HSE06@PBE run on hexagonal K₃Cl₂Br (space group No. 187), in the Rb₃Cl₂Br lattice finished: calculated Eg (direct) = 5.101 eV